First-principles data

With r2SCAN+rVV10, we obtain for Ag2BaSnSe4(010)/rhombohedral indium monoselenide (0001) a work of separation of 0.20 J/m², a shortest distance across of 3.50 Å and an interface dipole of 0.07 eV. Calculations on a molybdenum(110)/lanthanum scandate (100) stack with r2SCAN+rVV10 (remark: this method failed a lab check: a work of adhesion's change between two substrates) yield a work of separation of 1.98 J/m², a work of adhesion (at most twice the metal's surface energy) of 1.98 J/m² and a contact angle of 114 degrees. Calculations on tungsten carbide (10-10)/actinium dihydride (110) with r2SCAN+rVV10 yield a work of separation of 2.17 J/m², a shortest distance across of 2.53 Å and a contact potential of 3.69 eV. With r2SCAN+rVV10, we obtain for Pm-3m Pd3Sn(100) on P6/mmm TaB2(10-12) a work of separation of 4.22 J/m², a shortest distance across of 2.14 Å and a contact potential of 0.93 eV.